Computed values

compound	case	method	remark	total ionisation cross section σ_ion for 10 eV electrons [Å²]	total ionisation cross section σ_ion for 12 eV electrons [Å²]	total ionisation cross section σ_ion for 15 eV electrons [Å²]	total ionisation cross section σ_ion for 20 eV electrons [Å²]	total ionisation cross section σ_ion for 30 eV electrons [Å²]	total ionisation cross section σ_ion for 50 eV electrons [Å²]
gaseous SbO	name: antimony monoxide	binary-encounter-Bethe (BEB) theory on Hartree-Fock orbitals with an ωB97M-V threshold	not checked against measurements	0.342	0.865	1.67	2.91	4.50	5.53
gaseous MoF2(NH2)	name: amidodifluoromolybdenum	binary-encounter-Bethe (BEB) theory on Hartree-Fock orbitals with an ωB97M-V threshold	not checked against measurements; Hartree-Fock's electronic state may differ from DFT's	0.0771	0.256	0.842	2.23	4.84	7.32
gaseous Se(SiH3)2	name: bis(silyl)selenium	binary-encounter-Bethe (BEB) theory on Hartree-Fock orbitals with an ωB97M-V threshold	not checked against measurements	0.214	0.797	2.59	5.90	10.1	12.7
gaseous RuBr2(CO)4	name: dibromotetracarbonylruthenium	binary-encounter-Bethe (BEB) theory on Hartree-Fock orbitals with an ωB97M-V threshold	not checked against measurements; Hartree-Fock's electronic state may differ from DFT's	0.171	1.40	3.95	7.78	14.4	20.2
gaseous GeHCl2	name: dichlorogermyl radical	binary-encounter-Bethe (BEB) theory on Hartree-Fock orbitals with an ωB97M-V threshold	not checked against measurements	0.0787	0.297	1.35	3.85	7.08	9.46
gaseous SeHI	name: hydridoiodoselenium	binary-encounter-Bethe (BEB) theory on Hartree-Fock orbitals with an ωB97M-V threshold	not checked against measurements	0.263	1.11	2.95	5.55	8.34	9.89
gaseous RhMeCl2	name: dichloro(methyl)rhodium	binary-encounter-Bethe (BEB) theory on Hartree-Fock orbitals with an ωB97M-V threshold	not checked against measurements; Hartree-Fock's electronic state may differ from DFT's; a ground state's spin is unsure	0.0134	0.194	1.68	4.65	8.89	12.5
gaseous B(vinyl)3	name: trivinylborane	binary-encounter-Bethe (BEB) theory on Hartree-Fock orbitals with an ωB97M-V threshold	not checked against measurements	0.0675	0.798	2.52	5.92	11.1	15.4
gaseous Se(iPr)	name: isopropylselenium	binary-encounter-Bethe (BEB) theory on Hartree-Fock orbitals with an ωB97M-V threshold	not checked against measurements	0.287	0.926	2.24	4.95	8.76	11.7
gaseous P(SH)	name: (sulfanyl)phosphorus	binary-encounter-Bethe (BEB) theory on Hartree-Fock orbitals with an ωB97M-V threshold	not checked against measurements; a ground state's spin is unsure	0.240	0.776	2.02	3.94	6.25	7.67
gaseous In(acac)	name: (acetylacetonato)indium	binary-encounter-Bethe (BEB) theory on Hartree-Fock orbitals with an ωB97M-V threshold	not checked against measurements	0.509	1.33	2.72	6.01	11.2	16.2
gaseous ScO(OH)	name: hydroxooxoscandium	binary-encounter-Bethe (BEB) theory on Hartree-Fock orbitals with an ωB97M-V threshold	not checked against measurements; Hartree-Fock's electronic state may differ from DFT's	0.103	0.622	1.69	3.31	5.37	7.13
gaseous ZnEt(SiMe3)	name: ethyl(trimethylsilyl)zinc	binary-encounter-Bethe (BEB) theory on Hartree-Fock orbitals with an ωB97M-V threshold	not checked against measurements	0.513	1.25	3.20	8.07	14.8	20.0
gaseous InMe3(SMe2)	name: (dimethyl sulfide)trimethylindium	binary-encounter-Bethe (BEB) theory on Hartree-Fock orbitals with an ωB97M-V threshold	not checked against measurements	0.604	1.66	3.80	8.86	16.0	21.8
gaseous nBu	name: butyl radical	binary-encounter-Bethe (BEB) theory on Hartree-Fock orbitals with an ωB97M-V threshold	not checked against measurements	0.197	0.404	1.19	3.52	7.13	10.2
gaseous Te(NCO)2	name: bis(isocyanato)tellurium	binary-encounter-Bethe (BEB) theory on Hartree-Fock orbitals with an ωB97M-V threshold	not checked against measurements	0.266	0.727	1.78	3.84	7.55	10.9